DFT results

At the r²SCAN level, CuIrRhSi [F-43m, #216] shows an electronic density of states near the Fermi level (within about 0.4 eV) of 0.385 states/eV per atom. According to r2SCAN+rVV10, Ti5Ru4Ga [P4/mmm] has an electronic density of states near the Fermi level (within about 0.4 eV) of 0.525 states/eV per atom. At the optPBE-vdW level, Y substituting for V in V2AlC MAX phase [P63/mmc] (1 in 16) shows an electronic density of states near the Fermi level (within about 0.4 eV) of 0.590 states/eV per atom. At the r2SCAN+D3(BJ) level, Y substituting for Nb in 2H-NbS2 [P63/mmc] (1 in 8) (remark: doubtful: the cells may differ in a second way, such as a distortion that only some of them made, so their differences needn't come from the stated change) shows an electronic density of states near the Fermi level (within about 0.4 eV) of 0.513 states/eV per atom. According to vdW-DF, P substituting for O (site 1 of 3) in Ba2Hf3O8 [C2/m] (1 in 16) (remark: doubtful: it includes the strain energy of another functional's geometry) has a substitutional energy of 6.48 eV. At the MACE-MPA-0 (machine-learned potential) level, CaO4Y2 [Fd-3m, #227] shows an E_form of -3.50 eV/atom. According to GGA-PBEsol, Ba3O9Sc4 [R-3m, #166] has an average volume per atom of 14.2 Å^3/atom. According to r2SCAN+D3(BJ), Se8SnTaTi2 [P3m1, #156] has an electronic density of states near the Fermi level (within about 0.4 eV) of 0.331 states/eV per atom. According to HISS, CuTe2Ti6 (10-10) [P-62m, #189] (thickness t = 18.3 Å) (remark: doubtful: it includes the strain energy of another functional's geometry) has a specific surface energy of 1.58 J/m². At the mTASK level, a neutral vacant B site (VB) (4-fold site) in B3Ir [P6_3/mmc, #194] (32-atom supercell) shows an electronic density of states near the Fermi level (within about 0.4 eV) of 0.381 states/eV per atom. According to r²SCAN, BrLiO2Po (0 1 0) [P2_1/m, #11] (thickness t = 6.1 Å) has a ⟨d_NN⟩ of 2.059 Å, a z_max − z_min of the slab's atomic positions of 4.112 Å and a separation of the closest pair of atoms of 1.864 Å. At the HSE12s level, Co2PtRh12 [I4/m, #87] shows a calculated E_gap of 0.00 eV.